First-principles data

trigonal Cu2Al3 in P-3m1, trigonal by RPBE + defect scattering theory (remark: not checked against measurements; defects are too plentiful for the dilute model) → ρ_0 per at.% excess Cu (dilute limit, Cu_Al antisite, Wyckoff position 1a) 3.66 μΩ cm, residual resistivity per at.% excess Al in the dilute limit, with Cu vacancies as the compensating defect 6.07 μΩ cm